DFT results

With HSE12s, we obtain for C15 NbCr₂ a DOS within ~0.4 eV of EF of 0.661 states/eV per atom. Calculations on a substitutional Ru impurity at the Au site in A15 Ta₃Au (Pm3̄n, #223) (sublattice concentration 1/8) with GGA-PBEsol yield a DOS within ~0.4 eV of EF of 1.017 states/eV per atom. With r2SCAN+D3(BJ), we obtain for a substitutional Sc impurity at the vanadium site in 1T-vanadium disulfide (P3̄m1, #164) (sublattice concentration 1/9) a DOS within ~0.4 eV of EF of 0.453 states/eV per atom, a spin polarisation near the Fermi level of 72.22 %, a total spin moment ms of the cell of 7.217 μ_B and a largest on-site spin moment of 1.147 μ_B. Calculations on Mg₃Lu₄Co₂ (P2/m, #10) with r²SCAN yield a DOS within ~0.4 eV of EF of 0.783 states/eV per atom. With HSE, we obtain for a neutral Ni vacancy in Pt3NiAl4 (P4/mmm) (32-atom cell) a DOS within ~0.4 eV of EF of 0.302 states/eV per atom. With rVV10, we obtain for SrLaIr (P3m1) a DOS within ~0.4 eV of EF of 0.515 states/eV per atom. Calculations on Au substituting for Pt in Zr2PtSi2 (P4/mbm) (1 in 6) with r2SCAN+SOC yield a DOS within ~0.4 eV of EF of 0.396 states/eV per atom. Calculations on neutral antisite Sc on the Si sublattice (next to 6 Sc and 3 Zr) in ScZrSi (P6̄2m, #189) (supercell size: 27 atoms) with OFR2 yield a DOS within ~0.4 eV of EF of 0.968 states/eV per atom. With HSEsol, we obtain for Sc₂Rh₄Pt₂B (I4/mmm, #139) a DOS within ~0.4 eV of EF of 0.523 states/eV per atom. With SCAN+rVV10, we obtain for Mg₃La₄ (P2/m, #10) a DOS within ~0.4 eV of EF of 1.255 states/eV per atom. With HISS+SOC, we obtain for Ba₂Sr₄MgIn (P4mm, #99) a DOS within ~0.4 eV of EF of 0.827 states/eV per atom. With SOGGA, we obtain for Pd2Cu2Ag3 (Cm) a DOS within ~0.4 eV of EF of 0.300 states/eV per atom and a formation energy referenced to the C2/m phases of Pd₂Ag₅ and Pd₂Cu₅ of 53.36 meV per atom. Calculations on a substitutional Ge impurity at the Fe site in L12 Ni₃Fe (Pm3̄m, #221) (sublattice concentration 1/8) with r²SCAN yield a DOS within ~0.4 eV of EF of 0.605 states/eV per atom, a spin polarisation near the Fermi level of -52.86 %, a total spin moment ms of the cell of 38.08 μ_B and a largest on-site spin moment of 3.217 μ_B. With optB88-vdW, we obtain for a neutral Bi interstitial in Sc₆PtBi₂ (P31m, #157) (supercell size: 27 atoms) a DOS within ~0.4 eV of EF of 1.001 states/eV per atom. Calculations on a neutral Al vacancy (next to 4 Al, 2 B and 8 Ru) in Ru4Al3B2 (P4/mmm) (36-atom cell) with GGA-PBEsol yield a DOS within ~0.4 eV of EF of 0.418 states/eV per atom. With r2SCAN-L, we obtain for a substitutional P impurity at the As site in CaTaAs₂ (R3̄m, #166) (sublattice concentration 1/14) a DOS within ~0.4 eV of EF of 0.435 states/eV per atom. Calculations on the neutral N vacancy (next to 1 Mo, 2 Ti and 3 Zr) in ordered Zr₁.₅Ti₀.₅MoN₃ (P1̄, #2) (supercell size: 36 atoms) with GGA-PBEsol yield a DOS within ~0.4 eV of EF of 0.456 states/eV per atom. With vdW-DF-cx, we obtain for SrPd₂GeP (I4mm, #107) a DOS within ~0.4 eV of EF of 0.492 states/eV per atom. With HSE12, we obtain for Al substituting for Ge (site 3 of 7) in Sn3Ge7Si2 (Cm) (1 in 21) a DOS within ~0.4 eV of EF of 0.105 states/eV per atom. With MS-B86bl, we obtain for a substitutional P impurity at the Sb site (site 1 of 3) in Ca₂TiPd₃Sb₄ (C222, #21) (sublattice concentration 1/12) a DOS within ~0.4 eV of EF of 0.413 states/eV per atom and a spin polarisation near the Fermi level of 16.09 %. Calculations on Y₂Fe₃Al (R3̄m, #166) with DFT-LDA yield a DOS within ~0.4 eV of EF of 1.048 states/eV per atom, a spin polarisation near the Fermi level of -15.64 % and a largest on-site spin moment of 1.362 μ_B. Calculations on LaCu₂O₄ (I4₁/a, #88) with GGA-PBEsol yield a DOS within ~0.4 eV of EF of 0.402 states/eV per atom, a spin polarisation near the Fermi level of 10.04 % and a largest on-site spin moment of 0.219 μ_B. Calculations on the neutral Mg vacancy (site 3 of 3) in SrMg₅Y₄ (P4/mmm, #123) (supercell size: 40 atoms) with SCAN+rVV10 yield a DOS within ~0.4 eV of EF of 1.002 states/eV per atom. Calculations on a substitutional Ge impurity at the Al site in C11b Cr₂Al (sublattice concentration 1/9) with vdW-DF3-opt2 yield a DOS within ~0.4 eV of EF of 0.781 states/eV per atom. Calculations on NaZr₂TiF₁₁ (C2/m, #12) with GGA-PBEsol yield a DOS within ~0.4 eV of EF of 0.312 states/eV per atom, a spin polarisation near the Fermi level of 85.07 % and a largest on-site spin moment of 1.228 μ_B. Calculations on ZrV2Ga4 (I4/mmm) with HSE yield a DOS within ~0.4 eV of EF of 0.311 states/eV per atom. With r²SCAN, we obtain for Ti₄CrCN₄ (R3̄m, #166) a DOS within ~0.4 eV of EF of 0.355 states/eV per atom, a spin polarisation near the Fermi level of -13.92 % and a largest on-site spin moment of 2.347 μ_B. Calculations on the neutral Ge vacancy in CaAuAl₄Ge₂ (R3̄m, #166) (supercell size: 32 atoms) with r²SCAN yield a DOS within ~0.4 eV of EF of 0.184 states/eV per atom. With GGA-PBEsol, we obtain for a neutral C interstitial in Sc₈Te (P6̄2m, #189) (supercell size: 27 atoms) a DOS within ~0.4 eV of EF of 1.141 states/eV per atom. With MS0, we obtain for Y4RuIr (C2/c) a DOS within ~0.4 eV of EF of 0.778 states/eV per atom. Calculations on Mg substituting for Sc (11-fold site) in Sc5Ga2Si (Fmmm) (1 in 20) with r²SCAN yield a DOS within ~0.4 eV of EF of 0.910 states/eV per atom. With vdW-DF-cx, we obtain for PtV₂Se₆ (C2/m, #12) a DOS within ~0.4 eV of EF of 0.536 states/eV per atom, a spin polarisation near the Fermi level of 30.93 % and a largest on-site spin moment of 1.135 μ_B.